Computed values

According to PET-OMAD-S (machine-learned potential), Pd2Hf in I4/mmm (+1.6% biaxial strain in the (001) plane) has a volume of 16.8 Å3/atom.